First-principles data

crystal, space group, case, functional, result
tetragonal Pt7V(100) surface, "I4/mmm, tetragonal", t_film = 3.9 Å, hybrid DFT (HSE06), density of states within about 0.2 eV of the Fermi energy 0.573 states/eV per atom; spin polarisation of the electronic states near the Fermi level -29.96 %; highest spin magnetic moment among all atomic sites 1.609 μ_B
rhombohedral NiPtRu2(11-20) surface, "R3m, rhombohedral", t_film = 4.0 Å, SOGGA, density of states within about 0.2 eV of the Fermi energy 1.614 states/eV per atom
tetragonal CuRuCaSi2(100) surface, "I-4m2, tetragonal", t_film = 9.9 Å, hybrid DFT (HSE06), density of states within about 0.2 eV of the Fermi energy 0.380 states/eV per atom
hexagonal FeV3Nb2(10-10) surface, "P63/mmc, hexagonal", t_film = 12.9 Å, hybrid DFT (HSE06), density of states within about 0.2 eV of the Fermi energy 0.742 states/eV per atom
monoclinic In2Au3Pt(100) surface, "C2/m, monoclinic", t_film = 19.0 Å, DFT (r2SCAN), density of states within about 0.2 eV of the Fermi energy 0.296 states/eV per atom
AgYMg2, -, "film with its surfaces parallel to the (110) planes, thickness ≈ 7 Å, Hg substituted for the outermost Mg", hybrid DFT (HSE06), density of states within about 0.2 eV of the Fermi energy 0.527 states/eV per atom
tetragonal AlRu2Si(110) surface, "P4/mmm, tetragonal", t_film = 4.1 Å, MS-B86bl, density of states within about 0.2 eV of the Fermi energy 0.906 states/eV per atom
tetragonal Co4LaB4(001) surface, "P42/n, tetragonal", t_film = 5.6 Å, HISS, density of states within about 0.2 eV of the Fermi energy 0.329 states/eV per atom
TiTaMo2, Cmcm, "(001) surface, 9.0 Å film", SOGGA, density of states within about 0.2 eV of the Fermi energy 1.016 states/eV per atom
Sr8Ag, I4/mmm, -, DFT (r2SCAN), density of states within about 0.2 eV of the Fermi energy 1.046 states/eV per atom
orthorhombic TiSi, "Cmcm, orthorhombic", -, DFT (r2SCAN), density of states within about 0.2 eV of the Fermi energy 0.353 states/eV per atom; average electron speed at the Fermi level 3.419 10⁵ m/s
tetragonal Sn5AuP4, "I4/mmm, tetragonal", -, HSEsol, density of states within about 0.2 eV of the Fermi energy 0.344 states/eV per atom
ScZr8, P6/mmm, "(10-10) surface, 14.9 Å film", DFT-PBEsol, density of states within about 0.2 eV of the Fermi energy 1.164 states/eV per atom
ScZr2Fe, Pnma, "(100) surface, 9.4 Å film", DFT-PBEsol, density of states within about 0.2 eV of the Fermi energy 1.245 states/eV per atom
tetragonal BiZr(001) surface, "P4/nmm, tetragonal", t_film = 6.3 Å, DFT (LDA), density of states within about 0.2 eV of the Fermi energy 0.788 states/eV per atom
NbInS2, -, "(11-20) film, about 8 Å thick", DFT (r2SCAN), density of states within about 0.2 eV of the Fermi energy 0.387 states/eV per atom